Relaxed structures from a DFT study of the recoil ejection of F from the surface of a monolayer of MoS2, then modified (added F: 1.4 per nm²)

They can include metastable forms, forms that only their symmetry keeps from distorting, and reference structures, such as a clean host or a free molecule. Many lattices were held, and may come from another functional. Learned potentials proposed many of the starting structures, and made any amorphous part.

A slab (2 F, 16 Mo and 32 S atoms), relaxed in r2SCAN:
50
Lattice="12.6927 0 0 -6.3464 10.9922 0 0 0 18.5" pbc="T T F"
S 1.596 0.924 1.974
S 4.769 0.914 2.003
S 7.932 0.917 2.01
S 11.092 0.923 1.986
S -0.012 3.677 2.013
S 3.174 3.667 1.995
S 6.355 3.662 2.005
S 9.527 3.674 2.028
S 1.572 6.42 2.016
S 4.761 6.404 1.981
S 7.939 6.403 1.995
S -3.162 9.163 1.991
S -0.003 9.15 2.028
S 3.159 9.168 1.989
S 6.339 9.162 1.974
S -1.57 6.405 2.091
Mo 0.005 1.821 3.535
Mo 3.175 1.833 3.549
Mo 3.185 7.331 3.54
Mo 6.343 7.329 3.533
Mo -4.762 10.084 3.527
Mo 4.756 10.079 3.538
Mo 6.347 1.833 3.565
Mo 9.517 1.834 3.566
Mo -1.575 4.554 3.625
Mo 1.593 4.577 3.563
Mo 4.762 4.581 3.552
Mo 7.93 4.583 3.571
Mo -3.197 7.346 3.566
Mo 0.028 7.335 3.629
Mo -1.591 10.081 3.567
Mo 1.584 10.079 3.568
S 1.585 0.908 5.095
S 4.754 0.923 5.12
S 7.934 0.917 5.124
S 11.114 0.907 5.105
S 0.039 3.6 5.114
S 9.499 3.644 5.148
S 3.182 3.66 5.113
S 6.339 3.667 5.122
S 1.659 6.41 5.118
S 4.768 6.419 5.1
S 7.901 6.427 5.107
S -3.205 9.193 5.101
S 0.004 9.194 5.149
S 3.186 9.161 5.108
S 6.344 9.165 5.088
S -1.561 6.405 5.178
F -0.584 5.807 6.476
F -2.392 6.95 6.53
